| crystal | symmetry | case | theory | remark | result |
|---|---|---|---|---|---|
| amorphous In-Ga-Zn oxide (In:Ga:Zn = 3:2:1) | - | O atom (bonded to 3 In and 1 Zn; 3.95 Å from the defect) at an O vacancy holding two H (charge +2; as one H on metal and a hydroxyl; the missing O was bonded to 2 In, 1 Ga and 1 Zn; nearest metals Ga at 1.9 Å, Zn at 2.4 Å, In at 2.7 Å, In at 3.0 Å and In at 3.7 Å) | LAK on r2SCAN geometries | such values missed their lab check; a learned potential made the glass | ¹⁷O quadrupole coupling C_Q (eQV_zz/h) 1.64 MHz |
| extra Al atom in porous organosilicate dielectric (SiCOH) with 2 CH3 : 3 Si | - | charge state q = 0, lowest-energy site per supercell, averaged over supercells | r2SCAN | the glass is a bond-switching model | QTAIM charge of Al 2.05 e; total magnetic moment 1 μ_B |
| conversion of [SnF₃(OH)(H₂O)₂] to [SnF₄(H₂O)₂] in water with uptake of HF and release of H₂O | - | - | PBE0-D3(BJ)/SMD//B3LYP-D4 with 12 explicit outer waters | not checked against measurements, and ωB97M-V/SMD's mean absolute error on binding constants is 1.8 log units | log10(Keq) at T = 25 °C 2.8 |
| NH₂(a) + O(a) → NH(a) + OH(a) on RuAl(100) (Al-terminated) | - | - | harmonic transition-state theory on r2SCAN+rVV10//rev-vdW-DF2 | the same calculation in rev-vdW-DF2 missed its lab check on barriers | base-10 logarithm of the per-site reverse rate constant in s⁻¹ at 300 °C and unit coverages 12.9 |
| clean Ru(0001) surface | - | reaction [C6H17N2Si]* + RuCpEt(CO)2 → [C6H17N2Si]Ru(C5H5)Et(CO)* + CO (RuCpEt(CO)2 = dicarbonyl(cyclopentadienyl)(ethyl)ruthenium) at a full inhibitor layer of bis(dimethylamino)dimethylsilane (bound by SiMe2(NMe2)2 → SiC6H17N2* + ½ H2; 1.9 per nm²), 1.57 nm² supercell | r2SCAN+rVV10 | not checked against measurements; an unconfirmed saddle | apparent activation energy relative to the separated reactants 1.74 eV; activation barrier from the adsorbed state 2.39 eV |
| amorphous indium gallium zinc oxide with an atomic ratio of In:Ga:Zn = 3:1:2 | - | Zn atom (bonded to 4 O; 2.90 Å from the defect) at interstitial H (charge -1; as H on metal; nearest metals In at 1.7 Å, Ga at 1.9 Å, Zn at 2.9 Å, Ga at 3.0 Å and Ga at 3.2 Å) | HSE06 on r2SCAN geometries | such values missed their lab check; a learned potential made the glass; usually not the lowest form at this charge | C_Q(⁶⁷Zn) 22.1 MHz |
| non-crystalline Ga-Zn oxide of metal composition Ga:Zn = 2:1 | - | Ga atom (neighbours O at 1.81, 1.83 and 1.84 Å; nearest metal Ga at 2.88 Å; 1.81 Å from the defect) at an O vacancy (charge +1; the missing O was bonded to 2 Ga and 1 Zn; nearest metals Ga at 1.4 Å, Ga at 1.8 Å, Zn at 2.6 Å, Ga at 3.5 Å and Zn at 3.6 Å) | HSE06 on r2SCAN geometries | a learned potential made the glass; this form is never the stable one in HSE06 | s-orbital spin population in the atom's PAW sphere 0.050 electrons; p spin population ρp inside the atom's PAW sphere 0.080 electrons; nd↑ − nd↓ in the atom's PAW sphere 0.016 electrons |
| SrF2(111) | - | reaction Sr* + 2 F* → Sr vacancy + SrF2(g) at a top Sr atom (originally bonded to 7 F), 1.29 nm² cell | ωB97M-V//r2SCAN+rVV10 | not checked against measurements | E_des of the etch product 6.88 eV |
| wurtzite ZnO | P6₃mc | nearest-neighbor V_Zn–Ga_Zn pair, charge +1, spin 1, about Cs symmetry, nucleus: O with 3 Zn at 2.00 to 2.01 Å, with the most spin, mean of 2 alike | HSE06 | - | p contribution to the site's PAW-sphere spin magnetisation 0.685 electrons |
| bare monoclinic HfO2(001) | - | surface Hf atom (bonded to 5 O, and to N of the adsorbate; 0.8 Å below the adsorbate-free surface's top heavy atom) beside intact adsorbed aniline, coverage 0.95 per nm² | r2SCAN ΔSCF on r2SCAN+rVV10 geometries | its lab check passed, but had no case like this; the surface is metastable, as it has a lower form; its calibration, in a metal, may not carry over; less sure for a transition metal in a compound | Hf 4f7/2 binding energy (referenced to the vacuum level of the adsorbate-free surface, calibrated to one measured line) 22.07 eV |
| α-cristobalite SiO₂(101) surface with 4.9 single silanol groups per nm² | - | C atom (in C10H18HfNO; bonded to H, 2 C and Hf; one of 5 alike) of the adsorbed product of the step O-Hf(C5H5)(NMe2)2* + iPrOH → O-Hf(C5H5)(NMe2)(OiPr)* + HNMe2 (earlier: HfCp(NMe2)3 binds at O-H and loses NMe2 as HNMe2), coverage 0.61 × 10¹⁴ cm⁻² | PBEsol ΔSCF on r2SCAN+rVV10 geometries | not checked against measurements; the product may have lower forms | C 1s core-level shift (CLS) referenced to the C atom with H, 2 C and Hf neighbors in an isolated HfCp(NMe2)3 molecule 0.29 eV |
| breakup of the free negative ion GaO₂⁻ into GaO⁻ and O fragments | - | - | ωB97M-V//ωB97X-D3(BJ) | not checked against measurements | fragmentation energy at 0 K 4.42 eV |